Within optPBE-vdW, the (010) face of Hg₅Se₃Te₂ (space group Imm2) (11.1 Å thick layer) is found to have an ionization potential (IP) of 5.20 eV.

The (10-10) face of Sn₂PdCo (space group P-3m1) (10.2 Å thick layer) was studied in BLYP (remark: doubtful: it includes the strain energy of another functional's geometry), where its surface energy σ equals 0.70 J m⁻².

A slab cut parallel to the (110) plane of AgZrHfMg (~9 Å thick, outermost Ag replaced by Zn) was studied in r2SCAN, where its work function Φ equals 3.77 eV.

Within LDA, InCsBr₃ (space group P-1) (remark: doubtful: it includes the strain energy of another functional's geometry) is found to have an enthalpy of formation of -1.43 eV per atom.

A slab cut parallel to the (110) plane of GaCuNiRh (thickness t ≈ 8 Å) was studied in LDA (remark: doubtful), where its work function Φ equals 5.21 eV.

Within r2SCAN, S substituting for O (SO) in NaO (space group P6₃/mmc) (1 out of 16) is found to have a unit-cell edge length a of 3.743 Å, a unit-cell edge length c of 8.467 Å, an average distance from the dopant site to its nearest neighbor of 1.736 Å and a change in average atomic volume of 5.297 %.

Within r2SCAN, the (001) face of Zn₆Ni₅Mn (space group Immm) (11.3 Å thick layer) is found to have a work function Φ of 4.47 eV.

Within r2SCAN+rVV10, Sn5PbSe8 (space group C2/m) is found to have an atomic volume of 26.6 Å³ per atom.